Simulation summary

We ran DFT (r2SCAN) on In3Al4As4P3 (R3m) and found that its density is 4.167 g/cm³, its mean distance to the nearest neighbour is 2.469 Å, its lattice constant a is 4.076 Å, its lattice constant c is 70.21 Å and its mean distance from the P site to its 4 nearest neighbours is 2.481 Å. We ran r²SCAN+D3(BJ) on Re3S3SeTe2 (Cm) and found that its density is 8.700 g/cm³, its mean distance to the nearest neighbour is 2.452 Å, its lattice constant a is 5.576 Å, its lattice constant b is 10.36 Å, its lattice constant c is 6.774 Å and its β of the conventional cell is 105.2 °. When V3Co (Pm-3n) (+2% biaxial strain in the (110) plane) is calculated with DFT (r2SCAN), the density is 6.986 g/cm³, the mean distance to the nearest neighbour is 2.379 Å, the shortest distance from V to its first shell of neighbours is 2.310 Å, the longest distance from V to its first shell of neighbours is 2.889 Å and the strain normal to the (110) plane is -1.585 %. When zinc blende BeS (F-43m) (-1% equibiaxial strain in (001)) is calculated with hybrid DFT (HSE06), the density is 2.420 g/cm³, the mean distance to the nearest neighbour is 2.092 Å, the shortest distance from S to its first shell of neighbours is 2.092 Å, the longest distance from S to its first shell of neighbours is 2.092 Å and the strain normal to the (001) plane is 0.761 %. In experiments on unstrained BeS (ZnS type, F-43m), the density is 2.36 g/cm³. When Y3Ga3Zn2N2 (R-3m) is calculated with DFT (r2SCAN), the density is 5.489 g/cm³, the mean distance to the nearest neighbour is 2.183 Å, the lattice constant a is 7.024 Å, the lattice constant c is 26.96 Å and the mean distance from the Ga site to its 2 nearest neighbours is 2.403 Å. When CmPd3 (Pm-3m) (under uniaxial strain of +1.5% in the [110] direction) is calculated with DFT (PBEsol), the density is 13.68 g/cm³, the mean distance to the nearest neighbour is 2.887 Å, the shortest distance from Pd to its first shell of neighbours is 2.887 Å, the longest distance from Pd to its first shell of neighbours is 2.935 Å and the mean transverse strain is -0.478 %. When C5As4 (R3c) is calculated with r²SCAN+D3(BJ), the density is 2.944 g/cm³, the mean distance to the nearest neighbour is 1.565 Å, the lattice constant a is 10.08 Å, the lattice constant c is 13.84 Å and the mean distance from the As site to its first shell of neighbours is 1.667 Å. We ran DFT (r2SCAN) on Rh4Zn3P (I4/mmm) and found that its density is 10.19 g/cm³, its mean distance to the nearest neighbour is 2.534 Å, its lattice constant a is 4.168 Å, its lattice constant c is 11.98 Å and its mean distance from the P site to its 8 nearest neighbours is 2.514 Å. When Hf2Rh (I4/mmm) is calculated with DFT (r2SCAN), the density is 13.79 g/cm³, the mean distance to the nearest neighbour is 2.819 Å, the lattice constant a is 3.238 Å, the lattice constant c is 10.57 Å and the mean distance from the Hf site to its 14 nearest neighbours is 3.093 Å. When MgScRhPt (P42/mmc) is calculated with DFT (r2SCAN), the density is 9.527 g/cm³ and the mean distance to the nearest neighbour is 2.756 Å. When PS2 (C2) is calculated with HSE06+D3, the density is 2.171 g/cm³, the mean distance to the nearest neighbour is 2.090 Å, the lattice constant a is 13.52 Å, the lattice constant b is 4.378 Å, the lattice constant c is 11.74 Å and the β of the conventional cell is 123.2 °. We ran DFT (r2SCAN) on Pb2ScTaO6 (Pmm2) and found that its density is 8.850 g/cm³, its mean distance to the nearest neighbour is 2.050 Å, its lattice constant a is 4.024 Å, its lattice constant b is 8.140 Å, its lattice constant c is 4.218 Å and its mean distance from the Sc site to its 6 nearest neighbours is 2.098 Å. We ran DFT (r2SCAN) on CaNbVO6 (P-1) (P-1 ordering, 67% unlike pairs) and found that its density is 3.974 g/cm³, its mean distance to the nearest neighbour is 1.841 Å, its lattice constant a is 5.174 Å, its lattice constant b is 7.034 Å and its lattice constant c is 7.369 Å. We ran hybrid DFT (HSE06) on LiNa2VSe4 (I-42m) and found that its density is 3.408 g/cm³, its mean distance to the nearest neighbour is 2.490 Å, its lattice constant a is 7.813 Å, its lattice constant c is 6.701 Å and its mean distance from the Li site to its 8 nearest neighbours is 3.172 Å. We ran DFT (r2SCAN) on Al3As2Sb (P31m) and found that its density is 3.909 g/cm³, its mean distance to the nearest neighbour is 2.491 Å, its lattice constant a is 7.137 Å, its lattice constant c is 6.790 Å and its mean distance from the Al site to its 4 nearest neighbours is 2.534 Å. We ran DFT (PBEsol) on CoPd4 (I4/m) (ferromagnetic (101) planes stacked antiferromagnetically) and found that its density is 11.60 g/cm³ and its mean distance to the nearest neighbour is 2.673 Å. We ran hybrid DFT (HSE06) on NaIn2Br3 (C2/m) (C2 ordering, 50% unlike pairs) and found that its density is 4.018 g/cm³, its mean distance to the nearest neighbour is 3.107 Å, its lattice constant a is 7.921 Å, its lattice constant b is 13.57 Å, its lattice constant c is 7.998 Å and its β of the conventional cell is 108.8 °. When Sr2Au10AlGa (P-4m2) is calculated with DFT (PBEsol), the density is 13.86 g/cm³, the mean distance to the nearest neighbour is 2.778 Å, the lattice constant a is 7.128 Å, the lattice constant c is 5.284 Å and the mean distance from the Sr site to its 12 nearest neighbours is 3.221 Å. We ran r²SCAN+D3(BJ) on ZrHfSe4 (P2/m) and found that its density is 6.407 g/cm³, its mean distance to the nearest neighbour is 2.667 Å, its lattice constant a is 6.184 Å, its lattice constant b is 3.764 Å, its lattice constant c is 6.520 Å and its β of the conventional cell is 90.01 °. We ran DFT (r2SCAN) on Mg2Sn2SiO8 (C2/m) and found that its density is 4.999 g/cm³, its mean distance to the nearest neighbour is 1.913 Å, its lattice constant a is 11.83 Å, its lattice constant b is 3.047 Å, its lattice constant c is 9.662 Å and its β of the conventional cell is 122.5 °. When VFe (P4/mmm) is calculated with DFT (r2SCAN) (remark: doubtful), the density is 6.997 g/cm³, the mean distance to the nearest neighbour is 2.544 Å, the lattice constant a is 2.934 Å, the lattice constant c is 2.943 Å and the mean distance from the Fe site to its 12 nearest neighbours is 2.674 Å. When KYbSe2 (P63/mmc) is calculated with hybrid DFT (HSE06), the density is 5.467 g/cm³, the mean distance to the nearest neighbour is 2.949 Å, the lattice constant a is 4.116 Å, the lattice constant c is 15.32 Å and the mean distance from the K site to its 6 nearest neighbours is 3.301 Å. When Mg3La3Pt2Li (P-62m) is calculated with DFT (r2SCAN), the density is 6.682 g/cm³, the mean distance to the nearest neighbour is 2.968 Å, the lattice constant a is 7.845 Å, the lattice constant c is 4.135 Å and the mean distance from the Li site to its 6 nearest neighbours is 2.829 Å. When C5H4N2S2 (P21/m) is calculated with r²SCAN+D3(BJ), the density is 1.686 g/cm³, the mean distance to the nearest neighbour is 1.240 Å, the lattice constant a is 6.312 Å, the lattice constant b is 6.419 Å, the lattice constant c is 7.945 Å and the β of the conventional cell is 107.1 °. When TaW3Te8 (P-6m2) is calculated with r²SCAN+rVV10, the density is 9.245 g/cm³, the mean distance to the nearest neighbour is 2.744 Å, the lattice constant a is 3.582 Å, the lattice constant c is 28.35 Å and the mean distance from the Te site to its 3 nearest neighbours is 2.744 Å. We ran DFT (PBEsol) on RbNa2Ag3P2 (R-3m) and found that its density is 4.641 g/cm³, its mean distance to the nearest neighbour is 2.721 Å, its lattice constant a is 5.683 Å, its lattice constant c is 19.84 Å and its mean distance from the Ag site to its 2 nearest neighbours is 2.439 Å. When MgTaCo6 (P4/mmm) is calculated with DFT (PBEsol), the density is 9.913 g/cm³, the mean distance to the nearest neighbour is 2.532 Å, the lattice constant a is 3.639 Å, the lattice constant c is 7.069 Å and the mean distance from the Co site to its 12 nearest neighbours is 2.549 Å. When Sn4Ga2S (C2/m) is calculated with DFT (r2SCAN), the density is 6.412 g/cm³, the mean distance to the nearest neighbour is 2.731 Å, the lattice constant a is 12.57 Å, the lattice constant b is 3.630 Å, the lattice constant c is 9.461 Å and the β of the conventional cell is 129.1 °. We ran DFT (PBEsol) on MgHgSeTe (Pmm2) and found that its density is 5.852 g/cm³, its mean distance to the nearest neighbour is 2.662 Å, its lattice constant a is 4.451 Å, its lattice constant b is 4.472 Å, its lattice constant c is 6.151 Å and its mean distance from the Mg site to its 4 nearest neighbours is 2.681 Å. We ran DFT (r2SCAN) on NbWMo (P3m1) (under 16 GPa pressure) and found that its density is 13.29 g/cm³, its mean distance to the nearest neighbour is 2.714 Å and its shortest distance from W to another atom is 2.714 Å. When Al3In3P2Bi3Sb (Pmm2) is calculated with DFT (r2SCAN), the density is 5.688 g/cm³, the mean distance to the nearest neighbour is 2.600 Å, the lattice constant a is 4.346 Å, the lattice constant b is 13.30 Å, the lattice constant c is 6.243 Å and the mean distance from the Bi site to its 4 nearest neighbours is 2.788 Å. When Cu2Sc2Se2TeS (P1) is calculated with DFT (r2SCAN), the density is 5.253 g/cm³, the mean distance to the nearest neighbour is 2.454 Å, the lattice constant a is 4.156 Å, the lattice constant b is 6.365 Å, the lattice constant c is 7.363 Å and the mean distance from the Sc site to its 4 nearest neighbours is 2.646 Å.